TASK gives N_O defect near the interface between amorphous Al₂O₃ and the amorphous InGaZnO₄ beneath it (at a depth of 2.5 Å in amorphous InGaZnO₄ from interface 1) (remark: one site in one model; a nearby site is lower; a lower state of another sort isn't counted; includes a wider rearrangement of the stack; its depth differs with its charge; the same calculation in HSE06 missed its lab check) a trap energy E_T − E_V for the +3/+2 transition, with respect to the a-InGaZnO₄ valence band of 1.36 eV.
TASK predicts that near-interface oxygen vacancy in a-SiO₂/a-InGaZnO₄ (distance to interface 1 = 0.8 Å, in a-InGaZnO₄, nearest neighbors 1 × Ga, 1 × In, 1 × Si) (remark: one site in one model; a metastable level in HSE06; the glass itself may hold the carrier; the same calculation in HSE06 missed its lab check) has a trap energy E_T − E_V for the +1/0 transition, with respect to the a-InGaZnO₄ valence band of 1.60 eV.